Calculated properties

formula  symmetry  system  theory  remark  result
amorphous ternary oxide containing indium and gallium in a mole ratio of 1 to 2  -  In atom (with a share of the trapped electrons; neighbours O at 2.13 and 2.17 Å; nearest metal Ga at 2.98 Å; 1.79 Å from the defect) at an O vacancy (charge 0; the missing O was bonded to 2 In and 2 Ga; nearest metals In at 1.8 Å, Ga at 2.1 Å, Ga at 2.1 Å, In at 2.6 Å and Ga at 3.3 Å)  r2SCAN  a learned potential made the glass  additional s electron count in the atom's sphere compared with its defect-free value 0.36
tetragonal Al3Ti  I4/mmm  H_i-V_Ti pair, Strukturbericht D0_22  r2SCAN  -  Ω_rel (supercell size: 256 sites) -0.3 Å^3; d_min(defect–Al) 1.87 Å; distance from the H defect atom to the center of the vacant site 1.98 Å; Bader charge on the H point-defect atom -1.15 e
O vacancy near the interface of HfO2/SiO2 on Si(001) (model 2)  -  0.3 Å into the amorphous HfO2 from interface 3, the second SiO2/HfO2 interface, bonded to 3 hafnium atoms  HSE06  one site in one model; a metastable level; this method missed its lab check  Et − Ev (+1/0), Si 0.68 eV; EC − Et (+1/0, Si) 0.45 eV; thermodynamic transition level ε(+1/0) relative to the valence band maximum of amorphous HfO2 3.45 eV; (+1/0) charge transition level below the CBM of amorphous HfO2 2.11 eV; thermodynamic transition level ε(+1/0) relative to the valence band maximum of amorphous SiO2 4.26 eV; (+1/0) charge transition level below the CBM of amorphous SiO2 3.21 eV
α-cristobalite SiO2(101) with 4.9 single silanols per nm²  -  band of the O-C stretch of CH3 bonded to O (mixed with the Hf-O stretch of O bonded to C and Hf; the higher in wavenumber of 2 such; one mode per cell) at the reacting site after the step O-Hf(OMe)3* + H2O → O-Hf(OH)(OMe)2* + MeOH (earlier: Hf(OMe)4 monomer binds at O-H and loses OMe as MeOH), 1.6 nm² cell  PBEsol  not checked against measurements; the product may have lower forms; rough, from few k-points  infrared band strength per cell, summed over the two in-plane axes 160 km/mol